Computed values

compound  space group  case  theory  remark  result
CsRbP$_{2}$F$_{8}$  C2  -  r2SCAN  -  lowest optical phonon at the zone centre (negative if imaginary) 38.26 cm⁻¹; mean electronic relative permittivity 2.042; long-wavelength refractive index (mean over directions) 1.429
Hf$_{2}$Pd$_{3}$Ag  P4mm  +0.5% axial strain in the [001] direction  r2SCAN  -  density of states within about 0.2 eV of the Fermi level 0.341 states/eV per atom; energy relative to the unstrained cell 0.282 meV/atom; uniaxial stress, positive in tension 0.918 GPa
MgTiCu$_{2}$Ga$_{2}$  P-3m1  -  r2SCAN  -  resistivity from phonons at 300 K (in the basal plane) 13.80 μΩ cm; resistivity from phonons at 300 K (along c) 14.18 μΩ cm; electron-phonon coupling constant λ 0.248; electrons' mean free path at 300 K 10.36 nm
Ca$_{3}$Cd$_{2}$  P-3m1  -  PBEsol  -  volume 31.4 Å³ per atom
InAl4P5  R3m  -  OFR2  -  volume 21.3 Å³ per atom
Fe$_{4}$Al$_{3}$Si  P4/mmm  -  PBEsol  -  transverse speed of sound in a polycrystal 4.467 km/s; elastic Debye temperature 661.2 K
NaLi3Be2TeS3  Cm  -  PET-MAD-S 1.6 (machine-learned potential)  doubtful: the cell and its end members may not have kept one structure  energy of mixing from NaLi3Be2S4 and NaLi3Be2Te4 in the Cm structure 15.75 meV/atom
HfIrCuAl  F-43m  -  MACE-MPA-0 (machine-learned potential)  without LO-TO splitting  highest zone-center phonon 251 cm⁻¹